Ni₃Pt₂Co₄Fe₅ (P4mm) / EAM (force field) / bulk modulus: 191 GPa
BeKSb (P6₃/mmc) / PET-MAD-S 1.6 (machine-learned potential) / bulk modulus: 33 GPa